According to RPBE//rev-vdW-DF2, CH2C(O)CHC(CH2)O adsorbed on Rh(111) precovered with 4.0 N per nm² (1.01 nm² cell) (remark: the same calculation in rev-vdW-DF2 missed its lab check on clean surfaces) has a formation energy relative to CH4(g), H2O(g) and H2(g) of 7.49 eV and an adsorption energy relative to that on the clean surface (positive = destabilized) of 0.37 eV.